SrCr₄O₉ (strontium chromium oxide) in #59; r²SCAN; largest atomic spin magnetic moment 2.180 μ_B